- H_i in a-In-Si-O (In:Si = 5:1), Fermi level at the conduction band minimum, against ½H2: HISS (remark: a learned potential made the glass; not checked against measurements) sample-to-sample standard deviation of the lowest-energy-site formation energy, charge state +1 0.20 eV, SD over samples of E_f at the most stable site (q = -1, hydride only at q = -1) 0.36 eV